Computed values

[HSE06] monoclinic HfO2 (P21/c), Sn on Hf's site next to Zr on Hf's site, charge -1, spin 1/2, about C1 symmetry, nucleus: O with 1 Zr at 2.02 Å, 1 Hf at 2.10 Å and 1 Sn at 2.10 Å, 2.1 Å from the atom with the most spin (remark: this charge is never the stable one): isotropic ¹⁷O hyperfine constant A_iso = -78.4 MHz, electron–nuclear dipolar coupling constant T for ¹⁷O (A∥ = A_iso + 2T) = -9.49 MHz, electric quadrupole interaction constant eQV_zz/h of O-17 = -2.73 MHz, quadrupolar asymmetry parameter ηQ = 0.40, spin density integrated over the atom's Voronoi cell = 0.066 electrons, atomic s spin population ρs (PAW sphere) = 0.009 electrons